At the DD-RSH-CAM level, the point defect Re_Al in Y3Al5O12 garnet (lattice site of multiplicity 16 and Wyckoff letter a, bonded to 6 O, bond lengths averaging 1.92 Å) (remark: a further charge may be stable) shows a lowest thermodynamically stable charge state of -2 e.

According to DD-RSH-CAM, the point defect Cl_Sb in GaAlSb2 in No. 115 (chemically ordered alloy) (remark: a charge may not be stable) has a lowest thermodynamically stable charge state of -1 e.

At the r2SCAN with HSE06 band edges level, the point defect Mn_Ti in Pb2ZrTiO6 in No. 160 (remark: a further charge may be stable; this method missed its lab check) shows a lowest thermodynamically stable charge state of -2 e.

According to DD-RSH-CAM, the point defect Ar_i in tausonite (SrTiO3) (remark: the carriers may be the host's own; a lower state may be missing; the guest may have taken a host atom's site; this method missed its lab check) has a lowest thermodynamically stable charge state of 0.00 e.